| Formula | Case | Theory | Scissile Nb–Br bond distance [Å] | MBO of the Nb–Br bond that breaks in the reaction | Scissile H–N bond distance [Å] | MBO of the H–N bond that breaks in the reaction | r(Nb–N) for the bond made in the reaction [Å] | Nb-N MBO (bond formed on reaction) |
|---|---|---|---|---|---|---|---|---|
| the reactant complex of the gas-phase protolysis NbBr5 + (CH3)2NNH2 → Nb(CH3N(CH3)NH)Br4 + HBr | singlet | ωB97X-D3(BJ) | 2.48 | 1.14 | 1.02 | 0.94 | 2.37 | 0.42 |